DFT results

According to DFT-HSE06, Zr at the Ce position (Zr(Ce)) in CeCoGe3 (space group I4mm) (1-in-5 replacement) (remark: doubtful: the cells may be in different spin or electronic states, so their differences needn't come from the stated change) has a substitution energy of 1.70 eV.
According to DFT-HSE06, the (10-10) surface of Au2In6Sn (space group P-3m1) (16.1 Å film) (remark: doubtful) has a density of states within about 0.2 eV of the Fermi level of 0.289 states/eV per atom.
At the DFT-r2SCAN level, Zr4RhCo (space group I422) shows a lattice constant a of 6.408 Å and a lattice constant c of 5.601 Å.
At the DFT-r2SCAN level, PdPtGe (space group P4/nmm) shows an elastic constant C33 of 310.9 GPa, an elastic constant C44 of 22.99 GPa and a Poisson's ratio (Hill average) of 0.387.
According to HISS, Cu2SiSe3 (100) (space group Cmc2_1) (slab thickness = 11.5 Å) has a theoretical smallest direct gap of 2.650 eV.
At the EV93 level, TaW2Mo8 (space group C2/m) shows a density of states within about 0.4 eV of the Fermi level of 0.540 states/eV per atom.
At the vdW-DF3-opt1 level, a neutral native Pt interstitial (Pt(i)) in HfPtGe (space group Pnma) (24-atom simulation cell, with respect to the elemental phases) (remark: doubtful: it includes the strain energy of another functional's geometry) shows a defect formation energy of 4.05 eV.
At the DFT-r2SCAN level, a neutral Ag-on-Hf antisite in HfAgZn (space group P4/nmm) (24-atom cell) shows a density of states within about 0.4 eV of the Fermi level of 0.502 states/eV per atom.
According to DFT-PBEsol, a (100) film of LaAg4Al2 (about 10 Å thick (on the ordered crystal's own axes)) has a work function of 3.98 eV.
According to DFT-HSE06, MoNi3 (space group P6_3/mmc) has a density of states within about 0.2 eV of the Fermi level of 0.677 states/eV per atom.
At the DFT-r2SCAN level, Ti4Zr2Co5Rh (space group I4/mmm) (remark: doubtful: it includes the strain energy of another functional's geometry) shows an energy of formation of -0.36 eV/atom.
According to DFT-r2SCAN, Pt substituting for Co in CoNi2Zn (space group I4/mmm) (1 in 8) has a lattice constant a of 3.610 Å, a lattice constant c of 6.967 Å, a mean distance from the doped site to its 12 nearest neighbours of 2.562 Å and a change in volume per atom of 1.230 %.